Q: What does DFT-r2SCAN give for HgNa2GeO4 in Pc?
A: The r2SCAN electronic dielectric constant is 3.48.

Q: What does DFT-r2SCAN give for AlLiP2S6 in C2?
A: The r2SCAN electronic dielectric constant is 5.41.

Q: What does DFT-r2SCAN give for GeSe2 in P2_1/c?
A: The r2SCAN electronic dielectric constant is 6.16.

Q: What does DFT-r2SCAN give for Cs2TcO3F3 in P63mc?
A: The r2SCAN electronic dielectric constant is 2.65.

Task: estimate the DFT-r2SCAN result for GaZn2Li4SbS8 in C2.
Answer: r2SCAN electronic dielectric constant 4.88

Task: estimate the DFT-r2SCAN result for K2Li2Zn3S5 in I-4.
Answer: r2SCAN electronic dielectric constant 3.96

Q: What does DFT-r2SCAN give for Cu2GaAlTe4 in I-4?
A: The r2SCAN electronic dielectric constant is 10.03.

Task: estimate the DFT-r2SCAN result for HfGe2MoTe3O2F16 in C2.
Answer: r2SCAN electronic dielectric constant 3.17

Task: estimate the DFT-r2SCAN result for Ba2LuHfHO5 in Cmcm.
Answer: r2SCAN electronic dielectric constant 4.28

Q: What does DFT-r2SCAN give for Lu2O2Te in Amm2?
A: The r2SCAN electronic dielectric constant is 5.83.

Task: estimate the DFT-r2SCAN result for ordered Sc0.125Ga0.875N in Cm.
Answer: r2SCAN electronic dielectric constant 5.61

Task: estimate the DFT-r2SCAN result for B2ONH in C2/m.
Answer: r2SCAN electronic dielectric constant 2.73

Q: What does DFT-r2SCAN give for Mg11CdZn12O24 in P-3m1?
A: The r2SCAN electronic dielectric constant is 3.82.

Task: estimate the DFT-r2SCAN result for Nb8Lu8O31 in P1.
Answer: r2SCAN electronic dielectric constant 5.05

Q: What does DFT-r2SCAN give for ordered Ga0.2Al0.8As in I-4?
A: The r2SCAN electronic dielectric constant is 8.70.

Q: What does DFT-r2SCAN give for Ga2BeO4 in Pnma?
A: The r2SCAN electronic dielectric constant is 3.63.

Q: What does DFT-r2SCAN give for Al3CuAs2Se2 in P-4m2?
A: The r2SCAN electronic dielectric constant is 7.59.

Task: estimate the DFT-r2SCAN result for Mg3HgBe4Te8 in P-4.
Answer: r2SCAN electronic dielectric constant 6.80

Q: What does DFT-r2SCAN give for Cd2Ca8As2S7 in R-3m?
A: The r2SCAN electronic dielectric constant is 5.71.

Q: What does DFT-r2SCAN give for VBO4 in I41/amd?
A: The r2SCAN electronic dielectric constant is 9.52.

Q: What does DFT-r2SCAN give for NaLiAl2O4 in P2/m?
A: The r2SCAN electronic dielectric constant is 2.84.

Q: What does DFT-r2SCAN give for Mg11YCa2Sr3LiN12 in Cm?
A: The r2SCAN electronic dielectric constant is 5.41.

Task: estimate the DFT-r2SCAN result for Mg3YCa3LiS8 in R-3m.
Answer: r2SCAN electronic dielectric constant 4.92

Task: estimate the DFT-r2SCAN result for Cs2CuGaP2 in P42/m.
Answer: r2SCAN electronic dielectric constant 6.80